{"compound": "C2 In1 Nb4 Si1", "space_group": "P-6m2", "method": "DFT (PBEsol)", "formation energy [eV/atom]": -0.6}
{"compound": "Al2 Co3", "space_group": "R-3m", "method": "DFT (PBEsol)", "magnetic moment [μB/atom]": 0.5}
{"compound": "TiPt6Pd", "space_group": "P4/mmm", "system": "+2% biaxial strain in the (001) plane", "method": "hybrid DFT (HSE06)", "density of states within about 0.2 eV of the Fermi level [states/eV per atom]": 0.704, "mean in-plane stress, positive in tension [GPa]": 4.378}
{"compound": "Cd3 Li1 Na1 O4", "space_group": "Cm", "method": "hybrid DFT (HSE06)", "computed smallest direct gap [eV]": 1.832}
{"compound": "Cd2 Mg2 Se5 Zn1", "space_group": "Imm2", "method": "DFT (r2SCAN)", "electron effective mass [m_e]": 0.16}
{"compound": "As5 Ga6 In1 Sb2", "space_group": "Imm2", "system": "+2% biaxial strain in the (001) plane", "method": "PET-OMAD-S (machine-learned potential)", "volume [Å³/atom]": 26}
{"compound": "2H-WS2", "space_group": "P63/mmc", "system": "+4.5% shear strain between [0001] and [1-100]", "method": "PET-MAD-S 1.6+D3(BJ) (machine-learned potential)", "lowest optical phonon at the zone centre (negative if imaginary) [cm⁻¹]": 15.73}
{"compound": "In1 Rh7", "space_group": "Fm-3m", "method": "vdW-DF-cx", "formation energy [eV/atom]": -0.1}
{"compound": "Au1 Cu2 Ir1", "space_group": "R3m", "system": "on the lattice of NiAuCu2", "method": "AM05", "density of states within about 0.2 eV of the Fermi level [states/eV per atom]": 0.606, "mean Fermi velocity [10⁵ m/s]": 4.319}
{"compound": "half-Heusler TiCoSb", "space_group": "F-43m", "system": "-3% uniaxial strain along [110]", "method": "r2SCAN-L", "energy relative to the unstrained cell [meV/atom]": 9.935, "uniaxial stress, positive in tension [GPa]": -5.998}
{"compound": "Cd1 Fe2 Y3", "space_group": "P4/mmm", "method": "hybrid DFT (HSE06)", "density of states within about 0.2 eV of the Fermi level [states/eV per atom]": 0.429, "spin polarisation near the Fermi level [%]": 18.24, "largest spin moment on one atom [μB]": 3.434}
{"compound": "Sc6BCSn2", "space_group": "Fm-3m", "method": "PET-OMAD-S (machine-learned potential)", "shear modulus (Hill average) [GPa]": 77.38, "Young's modulus (Hill average) [GPa]": 182.2, "highest zone-centre vibration of the computed cell [cm⁻¹]": 560.0, "energy of mixing from Sc3BSn and Sc3CSn in the Pm-3m structure [meV/atom]": -7.217, "Poisson's ratio (Hill average)": 0.177, "longitudinal speed of sound in a polycrystal [km/s]": 6.477}
{"compound": "Rb3 Se1 Ta1 Te3", "space_group": "R3m", "system": "on the lattice of K3TaSeTe3", "method": "mBJ", "computed band gap [eV]": 1.9}
{"compound": "Au3 Ba1 Ga2", "space_group": "P6/mmm", "method": "AM05", "density of states within about 0.2 eV of the Fermi level [states/eV per atom]": 0.492}
{"compound": "Cs6 O1 Te2", "space_group": "Fm-3m", "method": "MACE-MPA-0 (machine-learned potential)", "bulk modulus [GPa]": 13}
{"compound": "Li2BeSnSe4", "space_group": "I-4", "method": "PET-OMAD-S (machine-learned potential)", "elastic constant C44 [GPa]": 24.59, "Poisson's ratio (Hill average)": 0.310, "longitudinal speed of sound in a polycrystal [km/s]": 3.751, "transverse speed of sound in a polycrystal [km/s]": 1.967, "elastic Debye temperature [K]": 231.6}